Computed values

Formula & Symmetry & System & Theory & Remark & Result \\
\hline
the gas-phase ion-pair formation e⁻ + As(SMe)3 → As(SMe)2⁺ + SMe⁻ + e⁻ & - & - & B2GP-PLYP-D3(BJ)//ωB97X-D3(BJ) & not checked against measurements & thermochemical threshold energy at 0 K 7.46 eV \\
bare m-HfO$_{2}$(001) surface & - & ordered monolayer of the thiol C6HF5S (R-SH → RS* + H*, R = pentafluorophenyl, H* on a surface anion), 3.79 molecules per square nanometre, with 2 in the computational cell & rev-vdW-DF2 & not checked against measurements; the surface may rebuild to a lower form & reaction energy per molecule (from the uncoated surface and the gas, negative if favourable) -1.71 eV; reaction energy per area (from the uncoated surface and the gas, negative if favourable) -6.5 eV/nm² \\
cobalt monosilicide & P2$_{1}$3 & S interstitial defect, energetically most favorable site, gaseous S$_{2}$ as the S reservoir & PBEsol on rescaled r²SCAN geometries & not checked against measurements; the small cell strains the interstitial, raising its energy & solution energy (without zero-point energy) 5.69 eV; solution energy (with zero-point energy from r2SCAN) 5.76 eV \\
single He atom inserted into amorphous Ti$_{42}$Si$_{8}$N$_{50}$ & - & mean over sampled cells, zero-point vibrations neglected & DFT (r2SCAN) & not checked against measurements; a cell of the glass isn't fully settled; the settled glass's own saddles weren't calculated, which makes the barrier unsure; for H in metallic glasses such barriers are mostly above the measured ones; a learned potential made the glass & activation energy of permeation (per atom, from He gas) 2.57 eV \\
SiH$_{2}$I$_{2}$* → SiHI$_{2}$* + H* on I-precovered, Si-terminated Mo$_{3}$Si(110) (5.9 I/nm²) & - & in-plane cell area 1.35 nm² & rev-vdW-DF2 & this method missed its lab check on clean surfaces' barriers; the layer rearranges into a higher form than its reference, and a lower one may exist; it binds differently on the clean surface & energy of the transition state less that on the clean surface, both relative to the gas 2.33 eV \\
InAlP2 & P-4m2 & interstitial Cu, in the growth that favours it most, with chemical potentials relative to the elements of 0 eV for Cu & r²SCAN with HSE06 band edges & a lower state may be missing; the defect may not keep this charge in a larger cell; not checked against measurements & formation energy with Fermi level at valence band top (charge +2) 0.67 eV \\
gallium nitride & - & Zn incorporated on the Ga sublattice next to Zn incorporated on the Ga sublattice, charge 0, spin 1, about Cs symmetry, nucleus: Ga with 4 N at 1.92 to 1.95 Å, 3.7 Å from the atom with the most spin, mean of 2 alike & DD-PBE0 on HSE06 geometries & probably depends on the cell's size & quadrupole coupling eQVzz/h of ⁶⁹Ga -5.92 MHz; net spin on the atom (in its Voronoi cell) -0.002 electrons \\
an NbOI2-type monolayer of NbOI2 & - & at -2% strain along the halogen-bridged axis with the other axis held, in a form with no polar shift, on the polar form's lattice & DFT-PBEsol & not checked against measurements & energy relative to the polar form 0.62 meV per 8-atom cell \\